First-principles data

formula	symmetry	system	method	remark	isotropic ¹⁷⁷Hf hyperfine coupling a [MHz]	axial ¹⁷⁷Hf hyperfine coupling b (A∥ = a + 2b) [MHz]
baddeleyite-type HfO₂	-	hafnium-site strontium paired with oxygen-site sulfur, charge -1, spin 1/2, on the O site with 3 Hf at a mean 2.08 Å, about C1 symmetry, nucleus: Hf with 6 O at 2.02 to 2.21 Å and 1 S at 2.49 Å, 2.49 Å from the atom with the most spin	r²SCAN on HSE06 geometries	this charge is never the stable one; the isotropic part lacks core polarization	-15.2	-0.78
ordered Hf₀.₅Zr₀.₅O₂	Pc	oxygen vacancy paired with hafnium-site gallium, polar orthorhombic phase, Hf and Zr in alternate (001) planes, charge 0, spin 1/2, on the O site with 2 Hf and 1 Zr at a mean 2.11 Å, about C1 symmetry, nucleus: Hf with 6 O at 2.00 to 2.23 Å, 3.97 Å from the atom with the most spin	r²SCAN on HSE06 geometries	this charge is never the stable one; the isotropic part lacks core polarization	8.58	2.06